First-principles data

[r2SCAN+U+rVV10] Tl₃Cu₂MnBr₉ (space group P3̄m1, No. 164): nearest-neighbour bond length d(Cu–Br) = 2.53 Å, nearest-neighbour bond length d(Mn–Br) = 2.59 Å, nearest-neighbour bond length d(Tl–Br) = 3.57 Å
[r2SCAN meta-GGA] Sc₁₀RuAl₃ (space group P6₃/mmc, No. 194): nearest-neighbour bond length d(Sc–Ru) = 2.59 Å, nearest-neighbour bond length d(Sc–Al) = 2.83 Å
[r2SCAN meta-GGA] RbNaOsO₄ (space group I4̄, No. 82): nearest-neighbour bond length d(Os–O) = 1.77 Å, nearest-neighbour bond length d(Na–O) = 2.30 Å, nearest-neighbour bond length d(Rb–O) = 2.99 Å
[r2SCAN meta-GGA] TiNb (space group P2₁/m, No. 11): shortest Ti–Ti distance = 2.69 Å, nearest-neighbour bond length d(Ti–Nb) = 2.74 Å
[r2SCAN meta-GGA] MgCu₆Al₆ (space group Immm, No. 71): shortest Cu–Cu distance = 2.49 Å, nearest-neighbour bond length d(Cu–Al) = 2.50 Å, shortest Al–Al distance = 2.61 Å, nearest-neighbour bond length d(Mg–Al) = 2.91 Å
[r2SCAN+U] Ce11O20 (space group P-1): nearest-neighbour bond length d(Ce–O) = 2.24 Å
[r2SCAN+rVV10] Li₂Cu₂PaTe₄ (space group C2/m, No. 12): nearest-neighbour bond length d(Cu–Te) = 2.63 Å, nearest-neighbour bond length d(Li–Cu) = 2.85 Å, nearest-neighbour bond length d(Pa–Te) = 3.04 Å
[r2SCAN meta-GGA] PuPd₆Au (space group P4/mmm, No. 123): shortest Pd–Pd distance = 2.83 Å, nearest-neighbour bond length d(Pd–Au) = 2.84 Å, nearest-neighbour bond length d(Pu–Pd) = 2.84 Å
[r2SCAN+U+rVV10] K₃Mn₂Br₂Cl₅ (space group I4/mmm, No. 139): nearest-neighbour bond length d(Mn–Cl) = 2.50 Å, nearest-neighbour bond length d(Mn–Br) = 2.64 Å, nearest-neighbour bond length d(K–Br) = 3.25 Å, nearest-neighbour bond length d(K–Cl) = 3.32 Å
[r2SCAN meta-GGA] CaAu₄Ga₂ (space group I4/mmm, No. 139): shortest Ga–Ga distance = 2.69 Å, shortest Au–Au distance = 2.79 Å, nearest-neighbour bond length d(Ca–Au) = 2.95 Å
[r2SCAN meta-GGA] TaNi7P2 (space group I4/mmm): nearest-neighbour bond length d(Ni–P) = 2.24 Å, shortest Ni–Ni distance = 2.58 Å, nearest-neighbour bond length d(Ta–Ni) = 2.58 Å
[r2SCAN meta-GGA] Zr₂GaBi₃ (space group P4̄m2, No. 115): nearest-neighbour bond length d(Ga–Bi) = 2.87 Å, nearest-neighbour bond length d(Zr–Bi) = 3.07 Å, nearest-neighbour bond length d(Zr–Ga) = 3.07 Å
[r2SCAN+U+rVV10] Mn₂PdO₆ (space group P3̄1m, No. 162): nearest-neighbour bond length d(Mn–O) = 1.91 Å, nearest-neighbour bond length d(Pd–O) = 2.00 Å
[r2SCAN meta-GGA] Ti₃FeAl₃Si₂ (space group P6̄2m, No. 189): nearest-neighbour bond length d(Fe–Al) = 2.43 Å, nearest-neighbour bond length d(Al–Si) = 2.47 Å, nearest-neighbour bond length d(Ti–Fe) = 2.53 Å
[r2SCAN meta-GGA] Y₂ZrPd₃Al₃ (space group Amm2, No. 38): nearest-neighbour bond length d(Pd–Al) = 2.57 Å, nearest-neighbour bond length d(Zr–Pd) = 2.82 Å, nearest-neighbour bond length d(Y–Pd) = 2.92 Å
[r2SCAN meta-GGA] FeCo₃Si₄ (space group R3, No. 146): nearest-neighbour bond length d(Fe–Si) = 2.27 Å, nearest-neighbour bond length d(Co–Si) = 2.28 Å